VCuCd<sub>2</sub> (P4/mmm) by PBEsol (remark: not the ground state) => ΔE<sub>f</sub> 0.31 eV per atom
Lu2SnSe (R-3m) by PET-OMat-S (machine-learned potential) => ΔE<sub>f</sub> -1.10 eV per atom
Ca5Al4Sn (P4/mmm) by LDA (remark: doubtful: it includes the strain energy of another functional's geometry) => ΔE<sub>f</sub> -0.30 eV per atom
Zr<sub>3</sub>VMoC<sub>5</sub> (Cm) by r2SCAN => ΔE<sub>f</sub> -0.66 eV per atom
AsAl2CNO (R-3m) by r2SCAN => ΔE<sub>f</sub> -0.71 eV per atom
AgAlPbS<sub>4</sub> (C2) by HSE06 => ΔE<sub>f</sub> -0.45 eV per atom
CaIr<sub>2</sub>In<sub>7</sub> (I4/mmm) by HSE06 => ΔE<sub>f</sub> -0.33 eV per atom
Ag<sub>2</sub>ScAlO<sub>4</sub> (R-3m) by PBEsol => ΔE<sub>f</sub> -2.15 eV per atom